Calculated properties

Li2GeSe2 (P21/m), (001) surface; r2SCAN+rVV10; E_vac − E_VBM 4.03 eV